DFT results

r²SCAN+rVV10 predicts that orthorhombic AlPS4 (P222, #16) has an elastic constant C44 of 6.5 GPa, an elastic constant C55 of 5.5 GPa and an elastic constant C66 of 0.2 GPa.

DFT-r2SCAN predicts that rhombohedral NaLi3MnN3 (R-3, #148) has an atomic volume of 10.8 Å³ per atom.

r²SCAN+rVV10 shifted to the HSE06 gap gives β-SnS (Cmcm) a refractive index along the a axis at 589 nm of 5.64, a refractive index n along [010] at λ = 589 nm of 4.40 and a refractive index n in the crystallographic c direction at λ = 589 nm of 5.41. In experiments on SnS (orthorhombic), the refractive index is 3.6 (single crystal, infrared, extrapolated to zero wavelength, excluding lattice and free-carrier parts, infrared reflection).

DFT-r2SCAN predicts that La4RhGa12 (Im-3m) has an average Bader volume of La of 21.6 Å³, an average Bader volume of Rh of 22.0 Å³ and an average Bader volume of Ga of 20.1 Å³.

DFT-r2SCAN gives Nd2ONBr (P3m1) a ΔE(VB1–VB2) of 0.03 eV.

r²SCAN+U+rVV10 predicts that triclinic V6O5F19 (P1, #1) has an average electron effective mass of 8.90 m₀.

r²SCAN+rVV10 gives C7H9N2NaO6 (P-1) a bulk-to-shear modulus ratio of 2.28, a vl of 4.68 km s⁻¹, a transverse speed of sound of 2.46 km s⁻¹, a mean sound velocity vm of 2.75 km s⁻¹, a Debye temperature of 392 K and a minimum lattice thermal conductivity of 1.2 W/(m K).

DFT-r2SCAN predicts that Rh2PtCu (R3m) has an unscreened Drude plasma frequency ħω_p of 6.76 eV, a minimum unscreened plasma energy over polarizations of 5.20 eV, a negative of the ratio of the real to the imaginary part of the permittivity at 633 nm of 0.95, a total solar absorptance of an opaque surface of 20 %, a luminous transmittance of a 10 nm thick film of 15 % and a bandwidth of hyperbolic dispersion of 0.00 eV.